{"compound": "ZrRhAl5", "space_group": "P4/mmm", "method": "SOGGA", "electronic density of states near the Fermi level (within about 0.2 eV) [states/eV per atom]": 0.327, "Hill-averaged shear modulus G_H [GPa]": 77.98, "Young's modulus E in the Hill approximation [GPa]": 193.4, "single-crystal elastic constant C11 [GPa]": 238.5, "single-crystal elastic constant C12 [GPa]": 48.53, "single-crystal elastic constant C13 [GPa]": 74.47}
{"compound": "BaMnAs", "space_group": "P4/nmm", "method": "MS2", "electronic density of states near the Fermi level (within about 0.2 eV) [states/eV per atom]": 0.523, "spin polarization P close to the Fermi level [%]": -40.35, "largest on-site spin moment [μB]": 2.085}
{"compound": "CuSe (copper(II) selenide)", "space_group": "I4/m", "method": "DFT-HSE06", "electronic density of states near the Fermi level (within about 0.2 eV) [states/eV per atom]": 0.282}
{"compound": "AuCu", "space_group": "Pm-3m", "system": "biaxial ε_∥ = -1.2%, (001) plane", "method": "AM05", "electronic density of states near the Fermi level (within about 0.2 eV) [states/eV per atom]": 0.294, "⟨v_F⟩ [10⁵ m/s]": 11.10, "direction-averaged in-plane stress σ_ip (positive for tension) [GPa]": 0.621}